{"compound": "MnCd12As23", "space_group": "#1", "method": "r²SCAN+rVV10", "bulk modulus [GPa]": 41}
{"compound": "ErPdIn", "space_group": "P-62m", "method": "r2SCAN meta-GGA", "bulk modulus [GPa]": 100}